Computed values

Within PBEsol, the band of the rock of SiH3 bonded to O (2 modes per cell) at the reacting site before the step O-SiH3* + H2O → O-SiH2(OH)* + H2 (earlier: SiH3(NiPr2) binds at O-H and loses NiPr2 as HNiPr2) on (101) surface of α-cristobalite SiO<sub>2</sub> with 4.9 Q³ silanols/nm² (cell area 1.6 nm²) (remark: such values missed their lab check in r2SCAN+rVV10) is found to have a mean harmonic wavenumber weighted by IR intensity of 706 cm^-1.